{"compound": "InScY6N8", "space_group": "P2/m, no. 10", "method": "PET-OMat-S (machine-learned potential)", "formation energy per atom [eV atom⁻¹]": -1.5}
{"compound": "TaNS", "space_group": "P2_1/c, no. 14", "method": "MACE-MPA-0 (machine-learned potential)", "formation energy per atom [eV atom⁻¹]": -0.9}